DFT results

Tl3Tb2ErSe6 [C2/m, no. 12]
functional: r2SCAN+rVV10
electron mass (along a): 0.52 m_e
electron mass (along b): 0.54 m_e
electron mass (normal to the ab plane): 2.8 m_e

NaSrAsO4 [Pnma]
functional: r²SCAN
electrons per atom (filled shells, As 4s): 0.5
band centre from the valence band top (filled shells, As 4s): -7.27 eV
electrons per atom (filled shells, As 4p): 1.2
band centre from the valence band top (filled shells, As 4p): -3.80 eV
electrons per atom (filled shells, O 2p): 5.1
band centre from the valence band top (filled shells, O 2p): -1.53 eV

Li3Y3TiS8 [R-3m, no. 166]
functional: r2SCAN shifted to the HSE06 gap
refractive index at 589 nm (across c): 2.86
refractive index at 589 nm (along c): 2.59

C12H8CoN8 [P-1]
functional: r2SCAN+rVV10
elastic constant (C45): 3.9 GPa
elastic constant (C46): -0.3 GPa
elastic constant (C56): -0.1 GPa